DFT results

| formula | functional | remark | energy difference between substitutional Ge and the most stable state of Ge there [eV] | energy of the Ge_Rh–V_Rh pair relative to the most stable Ge state there [eV] |
|---|---|---|---|---|
| Ge diffusion in Rh (bulk) | PBEsol | the same calculation in r2SCAN missed its lab check | 0.00 | 1.82 |